α-cristobalite SiO2(101) with 4.9 NH2 per nm², butanethiol adsorbed, 1.63 nm² cell, gas at 10 Pa
functional: transition-state theory on rev-vdW-DF2//r2SCAN+rVV10
remark: not checked against measurements; the slab has a lower form; the surface is metastable, as it has a lower form
base-10 logarithm of the equilibrium fractional coverage of the intact adsorbate at 250 °C, without reactions: -8.1